Computed values

With LDA, we obtain for an anatase cell of 8 TiO2 units with 1 of its titanium atoms replaced by hafnium ((101) film at -2% biaxial strain, space group Cm, the ideal anatase cell's axes) (remark: the same calculation in r2SCAN+rVV10 missed its lab check; r2SCAN+rVV10 missed a lab check of how strain shifts anatase's soft mode) a soft TO mode frequency for E ∥ a of 104 cm⁻¹, a wavenumber of the soft transverse optical phonon polarised along b of 265 cm⁻¹, a soft-mode frequency along the c axis of 314 cm⁻¹, a soft-mode fraction of the ionic dielectric constant along a of 0.12, a soft-mode fraction of the ionic dielectric tensor component ε_ion,bb of 0.46 and a fraction of the c-axis ionic permittivity due to the soft mode of 0.25.
With LDA, we obtain for a rutile TiO2/HfO2 (001) superlattice (3 and 1 cation planes in turn, stress-free, space group Imma, the ideal rutile cell's axes a ≤ b) (remark: the same calculation in r2SCAN+rVV10 missed its lab check; undoped rutile TiO2 comes out much too soft) a soft TO mode frequency for E ∥ a of 179 cm⁻¹, a wavenumber of the soft transverse optical phonon polarised along b of 179 cm⁻¹, a soft-mode frequency along the c axis of 64 cm⁻¹, a soft-mode fraction of the ionic dielectric constant along a of 0.64, a soft-mode fraction of the ionic dielectric tensor component ε_ion,bb of 0.64 and a fraction of the c-axis ionic permittivity due to the soft mode of 0.35.
With LDA, we obtain for (Sc, Sb) co-doped rutile TiO2 with 4 Sc and 4 Sb on Ti sites in 8 formula units (lowest arrangement found, stress-free, space group Cmmm, the ideal rutile cell's axes a ≤ b) (remark: the same calculation in r2SCAN+rVV10 missed its lab check; undoped rutile TiO2 comes out much too soft) a soft TO mode frequency for E ∥ a of 247 cm⁻¹, a wavenumber of the soft transverse optical phonon polarised along b of 247 cm⁻¹, a soft-mode frequency along the c axis of 393 cm⁻¹, a soft-mode fraction of the ionic dielectric constant along a of 0.39, a soft-mode fraction of the ionic dielectric tensor component ε_ion,bb of 0.39 and a fraction of the c-axis ionic permittivity due to the soft mode of 0.94.
With r2SCAN+rVV10, we obtain for an anatase cell of 16 TiO2 units with 1 Al and 1 Ta occupying Ti positions (minimum-energy arrangement among those tried, cell and ions relaxed to zero stress, Pmm2, a ≤ b along the undistorted anatase axes) (remark: this method missed its lab check) a soft TO mode frequency for E ∥ a of 253 cm⁻¹, a wavenumber of the soft transverse optical phonon polarised along b of 204 cm⁻¹, a soft-mode frequency along the c axis of 322 cm⁻¹, a soft-mode fraction of the ionic dielectric constant along a of 0.65, a soft-mode fraction of the ionic dielectric tensor component ε_ion,bb of 0.28 and a fraction of the c-axis ionic permittivity due to the soft mode of 0.13.
Calculations on perovskite-structured SrTiO3 ((110) film clamped to the lattice of LaNiO3, space group Imm2, pseudocubic axes a ≤ b) with r2SCAN+rVV10 (remark: this method missed its lab check; functionals disagree on whether it's polar; the cell is polar, so this may be a frozen ferroelectric's response; r2SCAN+rVV10 missed a lab check of how strain shifts anatase's soft mode; omits the quantum motion that keeps real SrTiO3 non-polar) yield a soft TO mode frequency for E ∥ a of 44 cm⁻¹, a wavenumber of the soft transverse optical phonon polarised along b of 44 cm⁻¹, a soft-mode frequency along the c axis of 158 cm⁻¹, a soft-mode fraction of the ionic dielectric constant along a of 0.77, a soft-mode fraction of the ionic dielectric tensor component ε_ion,bb of 0.77 and a fraction of the c-axis ionic permittivity due to the soft mode of 0.18.
Calculations on perovskite CaHfO3 ((001) film at +3% biaxial strain, space group P21/m, pseudocubic axes a ≤ b) with PBEsol (remark: the same calculation in r2SCAN+rVV10 missed its lab check; r2SCAN+rVV10 missed a lab check of how strain shifts anatase's soft mode) yield a soft TO mode frequency for E ∥ a of 92 cm⁻¹, a wavenumber of the soft transverse optical phonon polarised along b of 56 cm⁻¹, a soft-mode frequency along the c axis of 153 cm⁻¹, a soft-mode fraction of the ionic dielectric constant along a of 0.42, a soft-mode fraction of the ionic dielectric tensor component ε_ion,bb of 0.78 and a fraction of the c-axis ionic permittivity due to the soft mode of 0.17.
With PBEsol, we obtain for anatase-type SnO2 (fully relaxed, I41/amd, axes of the ideal anatase cell, a ≤ b) (remark: the same calculation in r2SCAN+rVV10 missed its lab check) a soft TO mode frequency for E ∥ a of 242 cm⁻¹, a wavenumber of the soft transverse optical phonon polarised along b of 242 cm⁻¹, a soft-mode frequency along the c axis of 435 cm⁻¹, a soft-mode fraction of the ionic dielectric constant along a of 0.60, a soft-mode fraction of the ionic dielectric tensor component ε_ion,bb of 0.60 and a fraction of the c-axis ionic permittivity due to the soft mode of 1.
With r2SCAN+rVV10, we obtain for a (001) superlattice of rutile TiO2 and HfO2 (7 and 1 cation planes in turn, stress-free, space group Pmna, the ideal rutile cell's axes a ≤ b) (remark: this method missed its lab check; undoped rutile TiO2 comes out much too soft) a soft TO mode frequency for E ∥ a of 51 cm⁻¹, a wavenumber of the soft transverse optical phonon polarised along b of 51 cm⁻¹, a soft-mode frequency along the c axis of 72 cm⁻¹, a soft-mode fraction of the ionic dielectric constant along a of 0.23, a soft-mode fraction of the ionic dielectric tensor component ε_ion,bb of 0.23 and a fraction of the c-axis ionic permittivity due to the soft mode of 0.55.
Calculations on RP Sr4Ti3O10 ((001) film at +3% biaxial strain, space group Aea2, the ideal Ruddlesden-Popper cell's axes a ≤ b) with PBEsol (remark: the same calculation in r2SCAN+rVV10 missed its lab check; the Ruddlesden-Popper cell can't hold tilts that may lower it; the cell is polar, so this may be a frozen ferroelectric's response; r2SCAN+rVV10 missed a lab check of how strain shifts anatase's soft mode) yield a soft TO mode frequency for E ∥ a of 131 cm⁻¹, a wavenumber of the soft transverse optical phonon polarised along b of 131 cm⁻¹, a soft-mode frequency along the c axis of 172 cm⁻¹, a soft-mode fraction of the ionic dielectric constant along a of 0.18, a soft-mode fraction of the ionic dielectric tensor component ε_ion,bb of 0.18 and a fraction of the c-axis ionic permittivity due to the soft mode of 0.24.
Calculations on rutile TiO2 with 1 Hf for Ti in 8 formula units ((110) film clamped to the lattice of MoO2, space group Cm, the ideal rutile cell's axes a ≤ b) with LDA (remark: the same calculation in r2SCAN+rVV10 missed its lab check; for one orientation of the dopants; the cell is polar, so this may be a frozen ferroelectric's response; r2SCAN+rVV10 missed a lab check of how strain shifts anatase's soft mode; undoped rutile TiO2 comes out much too soft) yield a soft TO mode frequency for E ∥ a of 188 cm⁻¹, a wavenumber of the soft transverse optical phonon polarised along b of 188 cm⁻¹, a soft-mode frequency along the c axis of 129 cm⁻¹, a soft-mode fraction of the ionic dielectric constant along a of 0.56, a soft-mode fraction of the ionic dielectric tensor component ε_ion,bb of 0.56 and a fraction of the c-axis ionic permittivity due to the soft mode of 0.10.
With LDA, we obtain for rutile-phase TiO2 containing 2 La in place of Ti and 1 vacant O site per 16 formula units (space group P1, lowest-energy configuration sampled, fully relaxed at zero pressure, a ≤ b in the parent rutile frame) (remark: the same calculation in r2SCAN+rVV10 missed its lab check; the rutile cell is partly reconstructed; the rutile cell can't hold a distortion that may lower it; the cell is polar, so this may be a frozen ferroelectric's response; undoped rutile TiO2 comes out much too soft) a soft TO mode frequency for E ∥ a of 58 cm⁻¹, a wavenumber of the soft transverse optical phonon polarised along b of 51 cm⁻¹, a soft-mode frequency along the c axis of 58 cm⁻¹, a soft-mode fraction of the ionic dielectric constant along a of 0.07, a soft-mode fraction of the ionic dielectric tensor component ε_ion,bb of 0.26 and a fraction of the c-axis ionic permittivity due to the soft mode of 0.12.
With PBEsol, we obtain for an anatase cell of 8 TiO2 units with 2 Ga and 1 Mo occupying Ti positions (most stable configuration found, fully relaxed cell, Cm symmetry, parent anatase axes a ≤ b) (remark: the same calculation in r2SCAN+rVV10 missed its lab check) a soft TO mode frequency for E ∥ a of 140 cm⁻¹, a wavenumber of the soft transverse optical phonon polarised along b of 134 cm⁻¹, a soft-mode frequency along the c axis of 307 cm⁻¹, a soft-mode fraction of the ionic dielectric constant along a of 0.10, a soft-mode fraction of the ionic dielectric tensor component ε_ion,bb of 0.14 and a fraction of the c-axis ionic permittivity due to the soft mode of 0.31.